First-principles data

Calculations on Na3In3SeS5 [P31m] with SOGGA11 yield an energy of mixing from NaInSe2 and NaInS2 in the P-3m1 structure of 4.220 meV/atom.
With SOGGA11, we obtain for Na3In3Se2S4 [C2/m] an energy of mixing from NaInSe2 and NaInS2 in the P-3m1 structure of 4.857 meV/atom.